DFT results

| formula | symmetry | case | method | remark | result |
|---|---|---|---|---|---|
| NbHf3CN2 | I4mm | O_C, 1/5 substitution | r²SCAN | - | unit-cell parameter a 4.512 Å; unit-cell parameter c 9.045 Å; average nearest-neighbor distance at the 6-coordinate dopant site 2.265 Å; relative change in volume per atom -0.570 % |
| Y8Ru intermetallic | P-62m | neutral v_Y (11-fold site), calculated in a cell of 27 atoms | HSE | - | DOS within ~0.4 eV of E_F 1.006 states/eV per atom |
| β-niobium hemicarbide | P-31m | Ag_Nb, 1/18 substitution | r²SCAN | - | substitutional energy 3.45 eV |
| Fe3Ir8 intermetallic | - | (100)-cut slab, slab thickness ca. 8 Å, Miller indices {510} in the underlying cubic lattice, Pt substitution at the outermost Ir positions | GGA-PBEsol | - | DOS within ~0.2 eV of E_F 1.290 states/eV per atom; electron spin polarization in an energy window around E_F -3.50 %; highest spin magnetic moment among all atomic sites 2.673 μB |
| Sn4HfS2Se8 | P3m1 | - | r2SCAN+D3(BJ) | - | unit-cell parameter a 3.778 Å; unit-cell parameter c 30.84 Å |
| WPt2 intermetallic | - | (010)-cut slab, ≈8 Å thick, Pt → Ir substitution at the outermost Pt sites | r²SCAN | - | E_vac − E_F 5.03 eV |
| Li2S | Pnma | (010) surface, 9.4 Å film | r²SCAN | - | surface energy σ 0.61 J m⁻² |
| Ca2HfIr3 intermetallic | P6_3/mmc | (10-10) surface plane, 14.7 Å thick film | GGA-PBEsol | doubtful | DOS within ~0.2 eV of E_F 0.682 states/eV per atom |
| chromium palladium arsenide (CrPdAs) | Pnma | (001) surface plane, 11.3 Å thick film | r²SCAN | - | E_vac − E_F 4.50 eV |
| barium calcium iridium nitride (BaCaIr2N2) | P-4m2 | Sr_Ca, 1/4 substitution | HSE | - | substitutional energy 0.32 eV |
| Ca3STe2 | P63/mmc | (10-10) surface, 7.3 Å film | PET-OMat-S (machine-learned potential) | doubtful: the cells may differ in a second way, such as a distortion that only some of them made, so their differences needn't come from the stated change | surface energy σ 0.69 J m⁻² |
| zirconium aluminum silicide (ZrAl2Si) | I4/mmm | (100) surface plane, 9.6 Å thick film | LDA | doubtful: it includes the strain energy of another functional's geometry | surface energy σ 1.80 J m⁻² |
| Mg2ZnHgSSe3 | Pm | - | GGA-PBEsol | - | hole effective mass (harmonic mean over directions) 0.247 m₀; polycrystalline shear modulus in the Voigt-Reuss-Hill approximation 17.18 GPa; Young's modulus (Voigt–Reuss–Hill average) 46.64 GPa; frequency of the highest optical mode at Γ in the computed cell 336.6 cm^-1; energy of mixing ΔE_mix (reference states: Mg3HgSSe3 and Zn3HgSSe3, both in space group Pm) -8.486 meV per atom; Poisson's ratio from the Hill-averaged bulk and shear moduli 0.357 |
| hafnium titanium vanadium selenide (HfTi2VSe8) | P2/m | - | HISS | - | calculated band gap E_g 0.00 eV |
| CrCo5Ga4 intermetallic | P4/mmm | - | PBEsol+DMFT | - | largest persistent d-electron local moment in the paramagnet 1.836 μB; largest instantaneous d-electron local moment 2.622 μB |
| H4FeO2Br2 | C2/m | Cr_Fe, 1/5 substitution | r2SCAN+rVV10 | doubtful: the moment doesn't fit the electron count, so bands are partly filled on this k-mesh | net spin magnetic moment per cell 19.89 μB; highest spin magnetic moment among all atomic sites 3.491 μB |
| Fe5Co2Ni intermetallic | I4/mmm | neutral Co_Fe (next to 8 Fe), calculated in a cell of 32 atoms | GGA-PBEsol | - | average outward breathing displacement of the defect's nearest neighbours -0.001 Å; maximum host-atom displacement 0.004 Å |
| SnSiS2Te2 | P21 | - | r2SCAN+D3(BJ) | - | E_f -0.35 eV atom⁻¹ |
| HfCo2Al5 intermetallic | I4/mmm | - | HSE | - | DOS within ~0.2 eV of E_F 0.223 states/eV per atom |
| AgCuAu2Sn2 intermetallic | Cmme | - | vdW-DF-C09 | doubtful: it includes the strain energy of another functional's geometry | E_f -0.05 eV atom⁻¹ |
| TiMoGa | I4mm | Zn substituting for Ga, 1 in 9 | GGA-PBEsol | - | DOS within ~0.4 eV of E_F 0.940 states/eV per atom |
| Fe4Pt5Ni intermetallic | P4/mmm | (110) surface plane, 7.6 Å thick film | GGA-PBEsol | - | net spin moment 1.45 Bohr magnetons per atom |
| FrLuS2 | R-3m | - | HSE | - | bulk elastic modulus 45 GPa |
| Ag3PSe4 | Pmn21 | - | HISS | - | calculated max. energy gap near E_F 1.816 eV; calculated energy gap between occupied and unoccupied states 1.816 eV |